Task: estimate the r2SCAN result for the Si-Si pair (Si(Hf)–Si(Hf)) in monoclinic HfO2 (net spin 0 μB at charge -2 and 1 μB at charge -3, in a metastable form at charge -2) (remark: a lower electronic state was found; one charge is never the lowest (negative U); the pair isn't bound at some charges; one charge would lose its carrier to a band; the host also self-traps holes; such energies were too low in their lab check).
Answer: vertical transition energy for radiative hole capture, initial charge state -3 2.81 eV

Task: estimate the HSE06 result for the H-Sc pair (H(i)–Sc(Si)) in 4H-CSi (on the quasi-cubic site of Si, net spin 1 μB at charge -1 and 0 μB at charge -2, in a metastable form at charge -1) (remark: one charge is never the lowest (negative U); such energies were too low in their lab check).
Answer: E_em^vert (e⁻ capture, initial q = -1) 1.14 eV, vertical optical ionization energy, electron to the conduction band, initial charge state -2 2.26 eV, vertical transition energy for radiative hole capture, initial charge state -2 0.88 eV and E_abs for hole photoemission to the valence band from q = -1 (vertical) 2.00 eV

Q: What does DD-r2SCAN give for a Tc-for-Ti substitution (Tc(Ti)) in rutile O2Ti (net spin 2 μB at charge -1 and 3 μB at charge -2) (remark: depends on the cell's size; the host also self-traps holes; such values missed their lab check)?
A: The vertical transition energy for radiative hole capture, initial charge state -2 is 2.28 eV.

Task: estimate the DD-r2SCAN result for a zirconium–oxygen divacancy (Vac(Zr)–Vac(O)) in hafnium zirconium oxide (HfZrO4) (Pc) (on the O site with 1 Hf + 2 Zr neighbours at a mean 2.11 Å, net spin 0 μB at charge 0 and 1 μB at charge -1) (remark: one charge is never the lowest (negative U); such values missed their lab check).
Answer: E_em^vert (e⁻ capture, initial q = 0) 0.50 eV

Task: estimate the HISS result for C on O's site next to a vacancy of O in β-Ga2O3 (C2/m) (on the O site with 3 Ga neighbours at a mean 1.91 Å and the O site with 4 Ga neighbours at a mean 2.01 Å, net spin 0 μB at charge 0 and 1 μB at charge -1) (remark: one charge is never the lowest (negative U); the host also self-traps holes; such values missed their lab check).
Answer: vertical transition energy for radiative hole capture, initial charge state -1 2.72 eV

Task: estimate the r2SCAN result for Ga on Zr's site in monoclinic ZrO2 (P21/c) (net spin 3 μB at charge +2 and 2 μB at charge +1) (remark: the same atoms are lower as another defect; one charge would lose its carrier to a band; such energies were too low in their lab check).
Answer: E_em^vert (e⁻ capture, initial q = +2) 3.73 eV

Q: What does HSE06 give for a Zn-for-Hf substitution (Zn(Hf)) in HfO4Si (I41/amd) (net spin 1 μB at charge -1 and 0 μB at charge -2) (remark: one charge is never the lowest (negative U); such energies were too low in their lab check)?
A: The E_em^vert (e⁻ capture, initial q = -1) is 4.86 eV, the vertical optical ionization energy, electron to the conduction band, initial charge state -2 is 6.99 eV, the vertical transition energy for radiative hole capture, initial charge state -2 is 0.25 eV and the E_abs for hole photoemission to the valence band from q = -1 (vertical) is 2.38 eV.

Task: estimate the HISS result for the vacancy-Sn pair (Vac(O)–Sn(In)) in c-In2O3 (on the In site with 6 O neighbours at a mean 2.19 Å, net spin 1 μB at charge +2 and 0 μB at charge +1) (remark: one charge is never the lowest (negative U); the pair isn't bound at some charges; the host also self-traps holes; such values missed their lab check).
Answer: vertical transition energy for radiative hole capture, initial charge state +1 1.60 eV

Q: What does HISS give for the Mg-Ge pair (Mg(C)–Ge(C)) in cubic diamond (C) (net spin 1 μB at charge -1 and 0 μB at charge -2) (remark: it has rearranged away from the named sites; the pair isn't bound at some charges; such values missed their lab check)?
A: The E_em^vert (e⁻ capture, initial q = -1) is 0.18 eV, the vertical optical ionization energy, electron to the conduction band, initial charge state -2 is 1.10 eV, the vertical transition energy for radiative hole capture, initial charge state -2 is 4.92 eV and the E_abs for hole photoemission to the valence band from q = -1 (vertical) is 5.83 eV.

Q: What does HISS give for Sc on Y's site in cubic Y2O3 (Ia-3) (on the Y site with 6 O neighbours at a mean 2.28 Å, net spin 1 μB at charge +1 and 0 μB at charge 0) (remark: such values missed their lab check)?
A: The E_em^vert (e⁻ capture, initial q = +1) is 4.14 eV.

Task: estimate the r2SCAN result for the As-Al pair (As(Si)–Al(Si)) in α-quartz O2Si (P3221) (net spin 1 μB at charge +1 and 0 μB at charge 0) (remark: such energies were too low in their lab check).
Answer: E_em^vert (e⁻ capture, initial q = +1) 5.96 eV and E_abs for hole photoemission to the valence band from q = +1 (vertical) 0.64 eV

Q: What does HISS give for W on In's site next to a vacancy of Ga in InGaZnO4 (P2/m) (with its cations ordered, on the In site with 6 O neighbours at a mean 2.19 Å, net spin 1 μB at charge +1 and 0 μB at charge 0, in a metastable form at charge +1) (remark: the same atoms are lower as another defect; such values missed their lab check)?
A: The E_em^vert (e⁻ capture, initial q = +1) is 1.16 eV, the vertical optical ionization energy, electron to the conduction band, initial charge state 0 is 3.75 eV, the vertical transition energy for radiative hole capture, initial charge state 0 is 0.29 eV and the E_abs for hole photoemission to the valence band from q = +1 (vertical) is 2.88 eV.

Q: What does HISS give for the vacancy-Cd pair (Vac(Ga)–Cd(Ga)) in gallium nitride (GaN) (net spin 3 μB at charge -1 and 2 μB at charge -2) (remark: the spin is unsure; the pair isn't bound at some charges; such values missed their lab check)?
A: The E_em^vert (e⁻ capture, initial q = -1) is 1.19 eV, the vertical optical ionization energy, electron to the conduction band, initial charge state -2 is 2.60 eV, the vertical transition energy for radiative hole capture, initial charge state -2 is 1.46 eV and the E_abs for hole photoemission to the valence band from q = -1 (vertical) is 2.87 eV.

Q: What does DD-r2SCAN give for a C-for-B substitution (C(B)) in hexagonal BN (net spin 0 μB at charge +1 and 1 μB at charge 0) (remark: such values missed their lab check)?
A: The E_em^vert (e⁻ capture, initial q = +1) is 2.07 eV, the vertical optical ionization energy, electron to the conduction band, initial charge state 0 is 3.35 eV, the vertical transition energy for radiative hole capture, initial charge state 0 is 3.39 eV and the E_abs for hole photoemission to the valence band from q = +1 (vertical) is 4.67 eV.

Task: estimate the DD-r2SCAN result for a Ge-for-Al substitution (Ge(Al)) in alpha-Al2O3 (net spin 0 μB at charge +1 and 1 μB at charge 0) (remark: one charge is never the lowest (negative U); such values missed their lab check).
Answer: E_em^vert (e⁻ capture, initial q = +1) 0.68 eV, vertical optical ionization energy, electron to the conduction band, initial charge state 0 5.19 eV, vertical transition energy for radiative hole capture, initial charge state 0 4.96 eV and E_abs for hole photoemission to the valence band from q = +1 (vertical) 9.47 eV

Task: estimate the HSE06 result for an Au-for-Zn substitution (Au(Zn)) in zinc oxide (ZnO) (net spin 1 μB at charge +2 and 0 μB at charge +1) (remark: such energies were too low in their lab check).
Answer: E_em^vert (e⁻ capture, initial q = +2) 1.78 eV and E_abs for hole photoemission to the valence band from q = +2 (vertical) 0.76 eV

Task: estimate the HSE06 result for a Ni-for-La substitution (Ni(La)) in A-type La2O3 (net spin 1 μB at charge -2 and 0 μB at charge -3) (remark: it has rearranged away from the named sites; a lower electronic state was found; the host also self-traps holes; such energies were too low in their lab check).
Answer: vertical transition energy for radiative hole capture, initial charge state -3 3.25 eV

Task: estimate the DD-r2SCAN result for Ti on Ga's site in zinc-blende GaP (F-43m) (net spin 0 μB at charge +1 and 1 μB at charge 0) (remark: such values missed their lab check).
Answer: E_em^vert (e⁻ capture, initial q = +1) 1.54 eV, vertical optical ionization energy, electron to the conduction band, initial charge state 0 1.82 eV, vertical transition energy for radiative hole capture, initial charge state 0 0.53 eV and E_abs for hole photoemission to the valence band from q = +1 (vertical) 0.82 eV

Q: What does HSE06 give for the vacancy-Hf pair (Vac(N)–Hf(Si)) in β-N4Si3 (on the N site with 3 Si neighbours at a mean 1.73 Å, net spin 1 μB at charge +2 and 0 μB at charge +1) (remark: one charge is never the lowest (negative U); such energies were too low in their lab check)?
A: The E_em^vert (e⁻ capture, initial q = +2) is 3.90 eV and the E_abs for hole photoemission to the valence band from q = +2 (vertical) is 1.86 eV.

Q: What does DD-r2SCAN give for a Pt-for-Mg substitution (Pt(Mg)) in magnesium oxide (MgO) (net spin 0 μB at charge +2 and 1 μB at charge +1) (remark: such values missed their lab check)?
A: The E_em^vert (e⁻ capture, initial q = +2) is 3.07 eV, the vertical optical ionization energy, electron to the conduction band, initial charge state +1 is 6.86 eV, the vertical transition energy for radiative hole capture, initial charge state +1 is 1.76 eV and the E_abs for hole photoemission to the valence band from q = +2 (vertical) is 5.55 eV.

Q: What does HSE06 give for an Y-for-Sn substitution (Y(Sn)) in rutile O2Sn (net spin 1 μB at charge 0 and 0 μB at charge -1) (remark: such energies were too low in their lab check)?
A: The E_em^vert (e⁻ capture, initial q = 0) is 1.04 eV and the E_abs for hole photoemission to the valence band from q = 0 (vertical) is 1.82 eV.

Q: What does HISS give for O at an interstitial site (O(i)) in aluminum nitride (AlN) (net spin 1 μB at charge -1 and 0 μB at charge -2, in a metastable form at charge -1) (remark: one charge is never the lowest (negative U); such values missed their lab check)?
A: The E_em^vert (e⁻ capture, initial q = -1) is 1.98 eV, the vertical optical ionization energy, electron to the conduction band, initial charge state -2 is 5.03 eV, the vertical transition energy for radiative hole capture, initial charge state -2 is 1.59 eV and the E_abs for hole photoemission to the valence band from q = -1 (vertical) is 4.64 eV.

Task: estimate the HSE06 result for the C-Pt pair (C(i)–Pt(Si)) in Si (net spin 1 μB at charge +1 and 0 μB at charge 0, in a metastable form at charge +1) (remark: the same atoms are lower as another defect; the spin is unsure; such energies were too low in their lab check).
Answer: E_em^vert (e⁻ capture, initial q = +1) 0.91 eV, vertical optical ionization energy, electron to the conduction band, initial charge state 0 1.13 eV and E_abs for hole photoemission to the valence band from q = +1 (vertical) 0.23 eV

Task: estimate the r2SCAN result for an Ag-for-Zn substitution (Ag(Zn)) in cubic SZn (net spin 1 μB at charge 0 and 0 μB at charge -1) (remark: such energies were too low in their lab check).
Answer: E_em^vert (e⁻ capture, initial q = 0) 2.13 eV, vertical optical ionization energy, electron to the conduction band, initial charge state -1 2.46 eV, vertical transition energy for radiative hole capture, initial charge state -1 0.25 eV and E_abs for hole photoemission to the valence band from q = 0 (vertical) 0.58 eV